Computed values

| crystal | symmetry | case | theory | remark | result |
|---|---|---|---|---|---|
| *SiH2OC(CF3)(CHC(CF3)(O)) dissociation to *hfac + *SiH2 on Ir(111) | - | hfac: hexafluoroacetylacetonate | rev-vdW-DF2 | not checked against measurements; a pose with a barely broken bond is lower | reaction energy (each species adsorbed separately) 0.20 eV |
| Nb4N3 | I4/mmm, tetragonal | - | r²SCAN | - | energy of formation -1.13 eV per atom |
| hcp Ru(0001) / RhAl(110) (CsCl type) junction | - | bottom-up layer order, 15:8 surface-cell ratio, up to 1.9% applied strain, close-packed rows parallel | r²SCAN | an idealized interface | net Bader charge per area of the lower Ru -3.2 e/nm²; net Bader charge per area of the upper RhAl 3.2 e/nm² |
| pristine W(110) | - | reaction SiH(NMe2)3 → Si(NMe2)3* + H* (SiH(NMe2)3 = tris(dimethylamino)silane) at a full inhibitor layer of aniline (bound by aniline → C6H6N* + ½ H2; 2.0 per nm²), 1.48 nm² periodic slab model | r2SCAN+rVV10 | not checked against measurements; its electronic state is in doubt | activation barrier (from the adsorbed state) 0.54 eV |
| reaction Cl2* → 2 Cl* on Si-terminated NbSi2(10-12) | - | - | RPBE//rev-vdW-DF2 | no saddle, as the path falls straight to the products; a reactant or product has no intact minimum | energy of the proposed path's top relative to the gas-phase reactant -0.35 eV |
| amorphous In-Ga oxide (In:Ga = 1:2) | - | Ga atom (bonded to 5 O; 3.70 Å from the defect) at an O vacancy (charge 0; the missing O was bonded to 2 In and 2 Ga; nearest metals Ga at 1.5 Å, In at 1.9 Å, In at 2.3 Å, Ga at 2.5 Å and Ga at 3.4 Å) | r²SCAN | such values missed their lab check; a learned potential made the glass; the sign means little, as η is near 1 | quadrupole coupling C_Q of ⁷¹Ga 9.3 MHz; field-gradient asymmetry η 0.91 |
| theta-alumina | - | H_i-H_i complex, energetically preferred configuration in each charge state | DD-r2SCAN | the pair may not be bound; not checked against measurements | transition level above valence band (0/-2) 6.30 eV; pressure coefficient of the transition level's height above the valence band (0/-2) 14 meV/GPa; pressure coefficient of the transition level's depth below the conduction band (0/-2) 31 meV/GPa |
| extra ruthenium atom in CH2-bridged organosilicate glass (SiCOH) with a CH2 bridge fraction of 0.25 | - | in charge state +1, E_F = (E_VBM + E_CBM)/2, averaged over the most favourable site per cell | HSE06 on r2SCAN geometries | not checked against measurements; the glass is a bond-switching model | solution energy (against a free Ru atom) -0.98 eV |
| adsorbate-free (111) surface of CoSi2 with Si/Co/Si as its top three atomic layers | - | surface Co atom (bonded to 6 Si, and to O and Mo of the adsorbate; 0.5 Å below the adsorbate-free surface's top heavy atom; one of 2 alike) beside intact adsorbed MoO2Cl2, coverage = 0.91/nm2 | r2SCAN on r2SCAN+rVV10 geometries | partly dissociated, with a bond stretched by over 18% | Bader charge of Co (ground state) -0.59 e; Bader charge of Co (with the core hole, counting its charge) -0.40 e |
| HZO (HfZrO4) | Pc, monoclinic | N_O-Si_Hf complex, ordered alloy, lowest-energy configuration for each charge state | HSE06 | the supercell may bias an open shell's anisotropy; its two charges lie on unlike sites or axes; not checked against measurements | transition level above the valence band top at a hydrostatic volume change of +1.5% (+3/+2) 2.094 eV; transition level above the valence band top at -2% biaxial strain in the (001) plane (+3/+2) 2.197 eV; transition level above the valence band top at +2% biaxial strain in the (001) plane (+3/+2) 2.117 eV; transition level above the valence band top at +1% strain under uniaxial stress along [100] (+3/+2) 2.095 eV |
| clean β-Si3N4(0001) surface | - | band of the scissor of CH2 bonded to C and N (mixed with the umbrella of CH3 bonded to N; the lower in wavenumber of 2 such; one mode per cell) at the reacting site after the step Hf(NEtMe)4 → Hf(NEtMe)3* + NEtMe*, slab model with a cell area of 1.5 nm² | r2SCAN+rVV10 | such values missed their lab check in r2SCAN+rVV10; the product may have lower forms | harmonic wavenumber 1444 cm-1 |
| I in place of one Cu atom 2.5 Å below the Cu(110) surface | - | - | RPBE on rescaled rev-vdW-DF2 geometries | the same calculation in rev-vdW-DF2 missed its lab check on pure metals; metastable, as a structure with a displaced host atom lies lower | substitution energy (I taken from gaseous HI minus ½ H2, Cu returned to solid Cu) 2.74 eV; segregation energy (from the like site 3.7 Å deep, negative if this site is favored) -0.07 eV |
| BaZnSi | P63/mmc, hexagonal | r2SCAN-relaxed structure | HSE06 | - | ballistic conductance per area (across the (0001) plane) 0.0612 ×10¹⁵ S/m²; ballistic conductance per area (across the (10-10) plane) 0.109 ×10¹⁵ S/m²; ballistic conductance per area (across the (11-20) plane) 0.110 ×10¹⁵ S/m²; ballistic conductance per area (across the (10-11) plane) 0.105 ×10¹⁵ S/m² |
| non-crystalline AlN | - | one Kr atom, transition state at a single cell's bottleneck: centre to nearest atom of the empty glass 0.85 Å, shortest guest–glass separation Kr···N 2.60 Å | r2SCAN+rVV10 | a learned potential made the glass; bonds of the glass change; the gas only turns or shifts at the saddle; a lower path may be missing | harmonic wavenumber of the guest with the glass held still (highest mode) 230 cm-1; harmonic wavenumber of the guest with the glass held still (2nd highest mode) 200 cm-1 |
| LaRh3Si2 | Imma | r2SCAN structure, axes c < a < b | r²SCAN | - | ballistic conductance per area (across the (001) plane) 0.138 ×10¹⁵ S/m²; ballistic conductance per area (across the (100) plane) 0.227 ×10¹⁵ S/m²; ballistic conductance per area (across the (010) plane) 0.169 ×10¹⁵ S/m²; ballistic conductance per area (across the (110) plane) 0.221 ×10¹⁵ S/m²; ballistic conductance per area (across the (101) plane) 0.190 ×10¹⁵ S/m²; ballistic conductance per area (across the (011) plane) 0.150 ×10¹⁵ S/m² |
| gaseous YH2(NH2) | - | name: amidodihydridoyttrium | ωB97M-V without VV10//ωB97X-D3(BJ) | - | dipole moment 2.14 D |
| heavily indium-doped ZnO (P63mc, 2.78% of the zinc replaced, 1.2×10²¹ dopant atoms/cm³) | - | neutral dopants in a periodic supercell, undoped r2SCAN lattice parameters, without SOC | HSE06 on r2SCAN geometries | this method missed its lab check | optical effective mass along c (undoped host with as many electrons in rigid bands) 0.435 m_e; optical effective mass perpendicular to c (undoped host with as many electrons in rigid bands) 0.453 m_e |
| reaction Al(CH3CH(CH2)CH3)2(CH2CHCH2)* → Al(CH3CH(CH2)CH3)(CH2CHCH2)* + CH3CH(CH2)CH3* on Al/Rh-terminated RhAl(110) | - | - | harmonic transition-state theory on RPBE//rev-vdW-DF2 | no saddle was found on the path | log10 of the backward rate constant in s⁻¹ (300 °C, per site at unit coverages) 9.3; log10 of the reaction probability per collision from the gas (300 °C) -1.6 |
| amorphous In2O3 (a-In2O3) | - | O atom (bonded to 4 In at 2.16 to 2.34 Å), pristine, quenched model 3 | LAK on r2SCAN geometries | such values missed their lab check; a learned potential made the glass | quadrupole coupling C_Q of ¹⁷O 2.15 MHz |
| O⁺ fragment ion production via e⁻ + MoOCl4 → MoCl4 + O⁺ + 2e⁻ in the gas phase | - | - | B2GP-PLYP-D3(BJ)//ωB97X-D3(BJ) | not checked against measurements | thermochemical threshold energy at 0 K 18.72 eV |
| hydrogenated amorphous silicon carbonitride (SiCN:H) with 39% H (modelled as Si36N22C28H54) | - | reaction Si-H + HBr → Si-Br + H2 of one molecule with one Si-H bond, mean over 3 typical bonds | r2SCAN on r2SCAN+rVV10 geometries | the same calculation in r2SCAN+rVV10 missed its lab check on reaction energies; the glass is a bond-switching model | reaction energy (from the free gas and the empty glass, with the by-product removed to the gas, negative if favourable) -0.58 eV |
| the gas-phase dissociative electron attachment e⁻ + MoF2Cl3 → MoFCl3 + F⁻ | - | - | CCSD(T)//ωB97X-D3(BJ) | not checked against measurements; some of this molecule's thresholds have a large triples correction | thermochemical threshold energy at 0 K 0.18 eV |
| p(2×2) asymmetric-dimer structure of clean Si(100) | - | reaction SiH3Me → SiCH5* + H* (SiH3Me = methylsilane), 1.18 nm² periodic slab model | optB88-vdW//r2SCAN+rVV10 | not checked against measurements | reaction energy (from the separated reactants to the adsorbed products) -1.82 eV |
| gas-phase abstraction pathway from VOCl3 + H to VOCl2 + HCl | - | - | r2SCAN-D4//ωB97X-D3(BJ) | the same calculation in ωB97M-V missed its lab check on activation energies; a lower saddle may exist | activation enthalpy at 298 K (from separated reactants, doublet path) -6.2 kJ/mol |